Computed values

one Co atom on suspended single-layer 1H-WS$_2$ with one O substituting for S on the upper side by HSE06+rVV10 on r2SCAN+rVV10 geometries (remark: not checked against measurements) => permeation barrier through the sheet from the upper side, relative to the adsorption site where the atom lands 3.85 eV, out-of-plane diffusion barrier across the sheet from the bottom side, from the landing site 4.00 eV
single Mn atom on Se-deficient freestanding monolayer 1T-PtSe$_2$, one Se atom removed from the top surface by RPBE on r2SCAN+rVV10 geometries (remark: not checked against measurements; the top is a crossing of two electronic states; from below, a trap on the path costs more to leave; leaving the opening costs more) => permeation barrier through the sheet from the upper side, relative to the adsorption site where the atom lands 1.54 eV, out-of-plane diffusion barrier across the sheet from the bottom side, from the landing site 0.44 eV
single Cr atom on freestanding pristine monolayer 1T-PtSe$_2$ by RPBE on r2SCAN+rVV10 geometries (remark: not checked against measurements; may not be converged; a trap on the path costs more to leave; assumes that the spin changes freely) => penetration barrier through the sheet from the landing site 0.22 eV
one Sb atom on free-standing single-layer h-BN with a tetravacancy (one N and its three neighbours) having 6 H-terminated rim atoms, one H each by RPBE on r2SCAN+rVV10 geometries (remark: not checked against measurements; assumes that the spin changes freely) => penetration barrier through the sheet from the landing site 2.56 eV
one Re atom on free-standing monolayer 1H-MoS2 with two neighbouring S vacancies in the upper face by r2SCAN+rVV10 (remark: not checked against measurements; a trap on the path costs more to leave; from below, a trap on the path costs more to leave) => permeation barrier through the sheet from the upper side, relative to the adsorption site where the atom lands 3.27 eV, out-of-plane diffusion barrier across the sheet from the bottom side, from the landing site 0.04 eV
one Zr atom on free-standing graphene with a 21.8° tilt boundary of pentagons and heptagons by r2SCAN+rVV10 (remark: not checked against measurements) => penetration barrier through the sheet from the landing site 5.24 eV
one Mo adatom on freestanding perfect 1H-MoS$_2$ monolayer with the in-plane lattice expanded by 6% biaxially by RPBE on r2SCAN+rVV10 geometries (remark: not checked against measurements; may not be converged; a trap on the path costs more to leave; assumes that the spin changes freely) => penetration barrier through the sheet from the landing site 0.00 eV
single Ta atom on Se-deficient freestanding monolayer 1T-HfSe$_2$, one Se atom removed from the top surface by r2SCAN+rVV10 (remark: not checked against measurements; may not be converged) => permeation barrier through the sheet from the upper side, relative to the adsorption site where the atom lands 1.60 eV, out-of-plane diffusion barrier across the sheet from the bottom side, from the landing site 1.94 eV
single K atom on Se-deficient freestanding monolayer 1T-PtSe$_2$, with a closest pair of Se atoms removed from the top and bottom surfaces by rev-vdW-DF2 on r2SCAN+rVV10 geometries (remark: not checked against measurements) => penetration barrier through the sheet from the landing site 2.52 eV
single Ir adatom on suspended monolayer 1H (trigonal prismatic) MoS$_2$ with one Mo site occupied by Nb by rev-vdW-DF2 on r2SCAN+rVV10 geometries (remark: not checked against measurements; assumes that the spin changes freely) => penetration barrier through the sheet from the landing site 2.98 eV
Rh adatom on free-standing tetravacancy graphene (missing one C and its 3 nearest neighbours) by r2SCAN+rVV10 (remark: not checked against measurements; the atom falls into the opening, which then holds it; a hop in from further out wasn't calculated; leaving the opening costs more) => penetration barrier through the sheet from the landing site 0.00 eV
one In atom on free-standing monolayer 1T-HfS2 with two S vacancies, one in each face and as close as they can be by RPBE on r2SCAN+rVV10 geometries (remark: not checked against measurements; assumes that the spin changes freely) => penetration barrier through the sheet from the landing site 2.13 eV
individual Pt atom on a free-standing 1H-TaS$_2$ membrane with a single-atom Ta vacancy by r2SCAN+rVV10 on rev-vdW-DF2 geometries (remark: not checked against measurements; leaving the opening costs more; noisy, as this method makes the sheet falsely magnetic) => penetration barrier through the sheet from the landing site 0.16 eV, penetration barrier through the sheet from the most stable site 0.32 eV
single Hf adatom on suspended monolayer 1H (trigonal prismatic) MoS$_2$ with one Mo site occupied by Nb by HSE06+rVV10 on r2SCAN+rVV10 geometries (remark: not checked against measurements; a trap on the path costs more to leave; assumes that the spin changes freely) => penetration barrier through the sheet from the landing site 2.21 eV
lone molybdenum atom on a free-standing one-layer 1H-WSe$_2$ membrane with a top-side Se vacancy dimer by rev-vdW-DF2 on r2SCAN+rVV10 geometries (remark: not checked against measurements; the top is a crossing of two electronic states; from below, a trap on the path costs more to leave; assumes that the spin changes freely; this method shows no barrier at that structure) => out-of-plane diffusion barrier across the sheet from the bottom side, from the landing site -0.23 eV
single Y atom on freestanding 1H-MoSe$_2$ monolayer with one Se vacancy in the top Se layer by RPBE on r2SCAN+rVV10 geometries (remark: not checked against measurements) => permeation barrier through the sheet from the upper side, relative to the adsorption site where the atom lands 4.97 eV, out-of-plane diffusion barrier across the sheet from the bottom side, from the landing site 2.03 eV
lone yttrium atom on a free-standing one-layer 1H-MoTe$_2$ membrane with one vacant Te column (two Te atoms missing) by r2SCAN+rVV10 (remark: not checked against measurements; a trap on the path costs more to leave; leaving the opening costs more) => penetration barrier through the sheet from the landing site 0.89 eV
individual K atom on a free-standing 1H-MoSe$_2$ membrane with a single-atom Mo vacancy by r2SCAN+rVV10 (remark: not checked against measurements; assumes that the spin changes freely) => penetration barrier through the sheet from the landing site 2.50 eV
one Pd adatom on freestanding intact graphene with the in-plane lattice expanded by 2% biaxially by RPBE on r2SCAN+rVV10 geometries (remark: not checked against measurements) => penetration barrier through the sheet from the landing site 10.14 eV
lone Nb atom on a substrate-free h-BN monolayer with a four-atom hole left by taking out one N and its three nearest neighbours by r2SCAN+rVV10 (remark: not checked against measurements; the atom falls into the opening, which then holds it; leaving the opening costs more) => penetration barrier through the sheet from the landing site 0.00 eV
one Al atom on defective free-standing monolayer 1H-MoS$_2$ (a single V_S in the upper face) under 2% biaxial tension by r2SCAN+rVV10 (remark: not checked against measurements; assumes that the spin changes freely) => permeation barrier through the sheet from the upper side, relative to the adsorption site where the atom lands 3.14 eV, out-of-plane diffusion barrier across the sheet from the bottom side, from the landing site 2.52 eV
one lithium atom on free-standing monolayer 1H-MoS$_2$ with a vacancy of one molybdenum and three of its sulfur neighbours (cut from the upper face) by r2SCAN+rVV10 (remark: not checked against measurements; leaving the opening costs more) => permeation barrier through the sheet from the upper side, relative to the adsorption site where the atom lands 0.27 eV, out-of-plane diffusion barrier across the sheet from the bottom side, from the landing site 0.30 eV
one Mn adatom on unsupported graphene with a double vacancy whose 4 dangling bonds are each capped by one H by rev-vdW-DF2 on r2SCAN+rVV10 geometries (remark: not checked against measurements; a trap on the path costs more to leave; assumes that the spin changes freely) => penetration barrier through the sheet from the landing site 0.11 eV
one Y atom on free-standing monolayer 1H-MoS2 with one Mo vacancy by r2SCAN+rVV10 (remark: not checked against measurements; a trap on the path costs more to leave; leaving the opening costs more) => penetration barrier through the sheet from the landing site 0.11 eV